DFT results

formula  symmetry  system  method  remark  result
reaction Rh(cod)(Cp)* + O* → Rh(cyclo[CCH2CH2CHCHCH2CH2CH])(Cp)* + OH* on Rh(211)  -  cod: 1,5-cyclooctadiene  harmonic transition-state theory on optB88-vdW//rev-vdW-DF2  the same calculation in rev-vdW-DF2 missed its lab check on barriers  log10 k_fwd (s⁻¹ per site, unit coverages) at 200 °C 6.4; log10 k_fwd (s⁻¹ per site, unit coverages) at 300 °C 7.5; log10 k_fwd (s⁻¹ per site, unit coverages) at 400 °C 8.2; log10 of the reverse reaction rate per site in s⁻¹ at unit coverages and 300 °C -7.3
amorphous InGaZnO4  -  In atom (neighbours O at 2.15, 2.21, 2.22 and 2.25 Å; H at 2.09 Å; nearest metal Zn at 2.97 Å; 1.85 Å from the defect) with the most spin in its sphere at an O vacancy holding one H (charge 0; as H on metal; the missing O was bonded to 1 In, 1 Ga and 1 Zn; nearest metals In at 1.9 Å, Zn at 2.0 Å, Ga at 2.3 Å, In at 2.8 Å and In at 3.5 Å)  r2SCAN meta-GGA  not checked against measurements; a learned potential made the glass; it may ionize in a larger cell; this method's Ga and In couplings were 30 to 70% too small in two measured radicals; the isotropic part lacks core polarization; this form is never the stable one in HSE06  ¹¹⁵In isotropic hyperfine coupling constant 3255 MHz; smallest-magnitude principal value of the ¹¹⁵In hyperfine tensor 3201 MHz; ¹¹⁵In A-tensor principal value (middle by absolute value) 3205 MHz; ¹¹⁵In hyperfine coupling tensor principal component (largest in magnitude) 3357 MHz
Pt grain boundary diffusion along the Σ9 (221)[1-10] symmetric tilt boundary in fcc Cu  -  -  r2SCAN meta-GGA  this method missed its lab check  Q = E_f + E_m along [1-10] (E_f = 0 if no defect must form) 1.12 eV; Q = E_f + E_m along [11-4] (E_f = 0 if no defect must form) 1.12 eV
the reaction SiF* + H* → HF* + Si* on Si-terminated tetragonal WSi2(112)  -  -  RPBE//rev-vdW-DF2  the surface itself rearranges  E_act vs. separately adsorbed reactants 1.97 eV
the aqueous cleavage of the Si-N bond of Si(CH3)2(NH2)-NHSiH3 (a cluster model of SiCN) by H3PO4  -  3 further explicit waters, etchant at 1 mol/L, associative path  ωB97M-V/SMD//B3LYP-D4  this method missed its lab check  Gibbs free energy of the product complex relative to the separated reactants at 25 °C -40.5 kJ/mol
AlMe3 adsorbed on bare amorphous HfO2  -  coverage 0.84 per nm², intact  r²SCAN+rVV10  not checked against measurements; one small patch, and a learned potential made the glass  ΔE_ads relative to ½ Al2(CH3)6(g) -1.98 eV
amorphous SiCN:H dielectric whose H atomic fraction is 39% (represented by Si36N22C28H54)  -  reaction Si-H + NH3 → Si-NH2 + H2 of one molecule with one Si-H bond, at one 1.5 Å bond picked for a low transition state, with the attacked Si bonded to 2 H, 1 N and 1 C, and the leaving H to 1 Si, in the product  r²SCAN+rVV10  the glass is a bond-switching model  distance between the attacked Si and the N of the molecule 1.74 Å
β-Si3N4  P63/m  point defect Ti_{i}, charge +1, spin 3/2, about S6 symmetry, nucleus: Si with 4 N at 1.71 to 1.76 Å, 2.82 Å from the atom with the most spin, mean of 6 alike  r²SCAN on HSE06 geometries  -  Voronoi spin population of the atom 0.029 electrons
H/Si(111) at a coverage of one H on every top-layer Si atom  -  etch step (*Si)3Si• + CHF3(g) → (*Si)3SiF + CHF2(g) (the dangling bond taking F from CHF3), 1.15 nm² cell  HSE06-D3(BJ)//r²SCAN+rVV10  its k-points omit Γ, so the gap may be too wide  computed electronic gap of the starting thin slab model, counting surface states 1.50 eV; HOMO level of the slab before the etch step (E_vac = 0) -5.30 eV; slab conduction band minimum (CBM) including surface states, relative to vacuum, before reaction -3.79 eV; computed E_g of the thin slab at the TS, surface states included 0.91 eV; computed E_g (thin slab with surface states, after the step, any gaseous product desorbed) 1.84 eV; highest occupied energy level of the slab relative to vacuum after the reaction step and removal of any gaseous product -5.50 eV
gas-phase reaction HfEtCl3 → HfEtCl2 + Cl  -  -  a collision-limit estimate on CCSD(T)//PBE0-D3(BJ)  not checked against measurements  log10 k_∞ (s⁻¹), upper bound, 200 °C -40.6; log10 k_∞ (s⁻¹), upper bound, 300 °C -30.5; log10 k_∞ (s⁻¹), upper bound, 400 °C -23.4
Zr  P63/mmc  interstitial B at the I2 stacking fault on (0001)  r2SCAN meta-GGA  -  nearest-neighbour distance of B at the lowest-energy site in the fault 2.351 Å; nearest-neighbor distance of B far from the fault 2.333 Å; relaxation volume Ω_rel in the bulk-like region distant from the fault 10.8 Å3
the reaction Ni(CH3NC(CH3)NCH2)(Me-amd)* → Ni(Me-amd)* + CH3NC(CH3)NCH2* on Ni-terminated δ-Ni2Si(100) (axes b < a < c)  -  Me-amd: N,N'-dimethylacetamidinate  r²SCAN+rVV10//rev-vdW-DF2  this method puts whole depositions too far uphill  Δ_rE for separately adsorbed species -0.30 eV
isolated neutral F–Hf atom pair  -  lowest electronic state found, classical scattering by the repulsive part of the potential, Hf striking F at rest, by laboratory energy  scalar-relativistic r²SCAN  not checked against measurements  nuclear stopping cross section at 1040 eV 522 eV Å²; nuclear stopping cross section at 3119 eV 973 eV Å²; nuclear stopping cross section at 10395 eV 1730 eV Å²; nuclear stopping cross section at 31185 eV 2560 eV Å²
amorphous-phase CaMgSi2O6  -  reaction Si-O + H2O → Si-OH + H-O of one molecule with one Si-O bond, at one 1.62 Å bond picked as typical, with the attacked Si bonded to 4 O, and the leaving O to 1 Si and 2 Ca at angles of 94° and 108° to the bond  transition-state theory on r²SCAN+rVV10  not checked against measurements; a learned potential made the glass; other bonds change too; the search is unsure in glasses with a metal; the highest of 2 saddles; includes the molecule's move from another atom, where it may react more easily; a higher saddle may lie on the way; no tunnelling or back reaction  log₁₀ of the elementary-step rate constant in s⁻¹ once the molecule has reached the bond, at 400 °C 5.5; log₁₀ of the elementary-step rate constant in s⁻¹ once the molecule has reached the bond, at 900 °C 8.7
amorphous SiO2 with 4.1 OH per nm²  -  reaction [C4H12NSi]* + Mo(C6H6)2 → [C4H12NSi]Mo(C6H6)* + C6H6 at a full inhibitor layer of bis(dimethylamino)dimethylsilane (bound by SiMe2(NMe2)2 + H* → SiC4H12N* + C2H7N; 2.1 per nm²), 1.45 nm² cell  rev-vdW-DF2//r²SCAN+rVV10  not checked against measurements; from a constrained structure, not a true saddle; one patch of a glass that a learned potential made; the slab has a lower form  activation barrier from the adsorbed state 1.89 eV
rutile-type TiO2–GeO2 superlattice with (100) interfaces  -  2 and 2 cation planes in turn, stress-free, space group Pmn21  r²SCAN+rVV10  not checked against measurements  O weight at the valence band maximum (VBM) 0.99; fraction of Ti character at the bottom of the conduction band 0.79; fraction of Ge character at the bottom of the conduction band 0.11; fraction of O character at the bottom of the conduction band 0.10
clean (11-20) surface of GaN  -  neutral Si atom on Ga's site, 1.14 nm² cell  RPBE//r²SCAN+rVV10  r2SCAN+rVV10 missed its lab check; the reference has a trapped carrier, so it depends on that one's depth  segregation energy from the fifth atomic layer to the top atomic layer (negative if favourable) -0.40 eV; segregation energy from the fifth atomic layer to the second atomic layer (negative if favourable) -0.59 eV; segregation energy from the fifth to the third atomic layer (negative if favorable) -0.35 eV; segregation energy from the fifth atomic layer to the fourth atomic layer (negative if favourable) -0.15 eV
the gas-phase dissociative electron attachment e⁻ + Et2S → CH3CHSCH2CH3⁻ + H  -  parent molecule: diethyl sulfide  B2GP-PLYP-D3(BJ)//ωB97X-D3(BJ)  not checked against measurements  thermochemical threshold at 0 K 3.41 eV
reaction of adsorbed CH with adsorbed O to form adsorbed OH and adsorbed C on Mo(111)  -  -  rev-vdW-DF2  -  length of the breaking C-H bond in the transition state 1.40 Å; d_TS(H-O), forming bond 1.28 Å; imaginary frequency of the transition state (magnitude, rigid slab) 1444 cm^-1; total net Bader charge of the adsorbed species in the TS geometry -1.92 e; zero-point energy correction to the forward activation energy -0.10 eV
gas-phase reaction GeCl3(NCO) → GeCl3 + NCO  -  -  a collision-limit estimate on ωB97M-V//PBE0-D3(BJ)  not checked against measurements  log10 k_∞ (s⁻¹), upper bound, 200 °C -22.9; log10 k_∞ (s⁻¹), upper bound, 300 °C -15.7; log10 k_∞ (s⁻¹), upper bound, 400 °C -10.6
loss of F⁻ from HfHF on gas-phase electron attachment to leave neutral HfH  -  -  B2GP-PLYP-D3(BJ)//ωB97X-D3(BJ)  not checked against measurements  thermochemical threshold at 0 K 3.41 eV
SiH3(NMe2) adsorbed on Ge(100)-(2×1), with one Cl on each dimer atom  -  coverage 0.78 per nm², intact  rev-vdW-DF2//r²SCAN+rVV10  not checked against measurements; at best metastable, as a reacted form is lower in r2SCAN+rVV10  E_slab+ads − E_slab − E_ads,free -0.33 eV
Σ5 (310)[001] symmetric tilt grain boundary in bcc Ta  -  -  DFT (PBEsol)  the same calculation in r2SCAN missed its lab check; may depend on the cell's size  grain boundary energy 1.496 J/m2
Ru(0001) slab with an ordered (2×2) overlayer of O adatoms in threefold hcp positions (¼ monolayer)  -  N atom (in NH2; bonded to 2 H, and to 2 Ru of the surface) of the adsorbed product of the step NH3 → NH2* + H* (NH3 dissociates at a bond to H), coverage 0.99 per nm²  PBEsol ΔSCF on r²SCAN+rVV10 geometries  the product may have lower forms  binding energy of the N 1s photoemission line (zero at the Fermi level, calibrated using one measured line) 398.11 eV